Task: estimate the HSE06 result for TiSiTe3 (R-3, rhombohedral).
Answer: theoretical direct band gap 1.41 eV and theoretical electronic band gap Eg with SOC included 1.10 eV

Task: estimate the HSE06 result for Pb2(IO3)(PO4) (P21/c).
Answer: theoretical direct band gap 4.59 eV, theoretical electronic band gap Eg with SOC included 4.38 eV and theoretical SOC-corrected minimum direct gap 4.39 eV

Experimentally, AgAsS2 (phase not stated) has a smallest direct gap of 2.14 eV (293 K, photoconductivity spectral maximum) and a band gap of 1.95 eV.
Q: What does HSE06 give for AgAsS2 (Cc, monoclinic)?
A: The theoretical direct band gap is 2.12 eV and the theoretical electronic band gap Eg with SOC included is 2.00 eV.

Q: What does HSE06 give for Rb3Ta(O2)4 (I-42m)?
A: The theoretical direct band gap is 5.62 eV, the theoretical electronic band gap Eg with SOC included is 5.45 eV and the theoretical SOC-corrected minimum direct gap is 5.61 eV.